Simulation summary

formula  case  theory  remark  result
free-standing Hf0.5Zr0.5O2 slab (parent phase: non-polar orthorhombic Pbcn, orientation: (111), cation layers: 5)  4.9 x 5.7 x 5.2 Å reference cell for hkl, interleaved Hf and Zr planes, top and bottom surfaces each with 2 H2O adsorbed per 48 Å² cell  LDA on r²SCAN+rVV10 geometries  not checked against measurements; sensitive to the arrangement of H  absolute electrostatic potential energy difference between the vacuum regions on either side of the slab 0.15 eV
unsupported 6-cation-layer HfO2 (100) slab cleaved from the monoclinic P21/c phase  HF coverage of 1 per 27 Å² on each side  PBEsol on r²SCAN+rVV10 geometries  not checked against measurements; sensitive to the arrangement of H  absolute electrostatic potential energy difference between the vacuum regions on either side of the slab 0.00 eV
unsupported 6-cation-layer ZrO2 (100) slab cleaved from the monoclinic P21/c phase  H2O coverage of 3 per 28 Å² on each side  HSE06 on r²SCAN+rVV10 geometries  not checked against measurements; some molecules are loosely bound and turn easily; sensitive to the arrangement of H  absolute electrostatic potential energy difference between the vacuum regions on either side of the slab 0.02 eV; IE shift vs. bare film (from bulk Ev, avg. of both faces) -1.19 eV